Computed values

GGA-PBEsol run on As₃BIn₄Sb₂ (Cm), ε_biax = +2% in the (001) plane finished: energy relative to the unstrained cell = 6.226 meV/atom, mean in-plane stress, positive in tension = 1.848 GPa
GGA-PBEsol run on zircon-type LuO₄V, ε_biax = -3% in the (001) plane finished: energy relative to the unstrained cell = 21.89 meV/atom, mean in-plane stress, positive in tension = -9.345 GPa
PET-MAD-S 1.6+D3(BJ) (machine-learned potential) run on AsGeSe (Pnna), ε_biax = +2.25% in the (001) plane finished: energy relative to the unstrained cell = 6.879 meV/atom, mean in-plane stress, positive in tension = 1.859 GPa
r2SCAN+rVV10 run on ordered CoGa₀.₈Al₀.₂ (P4/mmm), uniaxial [110] strain of -0.75% finished: energy relative to the unstrained cell = 0.547 meV/atom, uniaxial stress, positive in tension = -2.067 GPa
EAM (force field) run on Ag₆AlCo (P4/mmm), ε_biax = +2.25% in the (001) plane finished: energy relative to the unstrained cell = 4.697 meV/atom, mean in-plane stress, positive in tension = 1.897 GPa
r2SCAN+D3(BJ) run on As₂CV₂ (R-3m), +1.5% (0001) biaxial strain, out-of-plane dimension fixed finished: energy relative to the unstrained cell = 6.060 meV/atom, mean in-plane stress, positive in tension = 4.465 GPa
PET-MAD-S 1.6 (machine-learned potential) run on SrCaY4O8 (F-43m), -1.6% biaxial strain in the (001) plane finished: energy relative to the unstrained cell = 3.648 meV/atom, mean in-plane stress, positive in tension = -2.227 GPa
EAM (force field) run on NiPt₂Ta (I4/mmm), uniaxial [001] strain of +2% (remark: doubtful: it relaxed to a cell whose proportions differ from the given one's by over 8%) finished: energy relative to the unstrained cell = 1.490 meV/atom, uniaxial stress, positive in tension = 1.685 GPa